* Sn2Ta6W5 (space group I4/mmm, tetragonal): r2SCAN meta-GGA E_form 0.01 eV per atom
* Au3LaPt2(211) slab (space group Imm2, orthorhombic): DFT-LDA γ_surf 1.56 J m-2
* AgCu2Ga3O6 (space group P-3m1, trigonal): HSE06 hybrid DFT magnetic moment per atom 0.00 Bohr magnetons per atom
* As6In7NaTe2 (space group P-4m2, tetragonal): HSE06 hybrid DFT calculated energy gap 0.58 eV
* CsLi17Nb18O36 (space group P-3, trigonal): DFT (PBEsol) mass per unit volume 5.70 g/cc, energy relative to competing phases 21 meV atom⁻¹
* BaLa2O4 (space group R-3m): HSE06 hybrid DFT calculated energy gap 4.40 eV
* AlHg8SbSi2Te16 (space group P-4, tetragonal): r²SCAN+rVV10 mass per unit volume 6.97 g/cc, energy relative to competing phases 27 meV atom⁻¹, cohesion energy 2.38 eV per atom
* Co2KO4 (space group Pmmn, orthorhombic): r²SCAN+U E_form -1.34 eV per atom
* AsS6Sb3 (space group Pmc2_1, orthorhombic): HSE06 with spin-orbit coupling calculated energy gap 1.42 eV
* GaO (space group R-3, rhombohedral): r2SCAN meta-GGA magnetic moment per atom 0.00 Bohr magnetons per atom
* Hf3NSi3TaW(11-22) slab (space group P6_322, hexagonal): r2SCAN meta-GGA γ_surf 2.27 J m-2
* Fe4Sb2Si (space group I4/mcm, tetragonal): r2SCAN meta-GGA highest magnetic moment on any atom 2.34 μB, saturation magnetization 0.95 T, abs(P(E_F)) 41 %, energy by which FM order is favored over the best competing order 11 meV per magnetic atom
* SbSeSi4TiZr2 (space group Amm2, orthorhombic): r2SCAN meta-GGA E_form -0.78 eV per atom
* Cu3HfO19Ta6(10-10) slab (space group P6_3/m, hexagonal): r2SCAN meta-GGA γ_surf 1.13 J m-2
* B32CuRe24 (space group P-3m1, trigonal), ISPIN = 1: r2SCAN meta-GGA E_form -0.27 eV per atom
* FeGe3Ru (space group P-4c2, tetragonal): r2SCAN meta-GGA E_form -0.06 eV per atom